Calculated properties

[ωB97M-V//ωB97X-D3(BJ)] gaseous CH3CH2CHNCH(CH3)CH2CH3 (remark: not checked against measurements): adiabatic ionization potential = 8.34 eV
[ωB97M-V//ωB97X-D3(BJ)] gaseous IrOBr2, name: dibromooxoiridium (remark: not checked against measurements): adiabatic ionization potential = 9.49 eV, VEA = 2.60 eV, EA_adiab = 2.95 eV, vertical detachment energy (VDE) of the anion = 3.50 eV
[B2GP-PLYP-D3(BJ)//ωB97X-D3(BJ)] gaseous CoH(CO), name: carbonylhydridocobalt (remark: not checked against measurements; a ground state's spin is unsure): adiabatic ionization potential = 8.66 eV
[r2SCAN-D4//ωB97X-D3(BJ)] gaseous SiCl3I, name: trichloroiodosilane: adiabatic ionization potential = 9.65 eV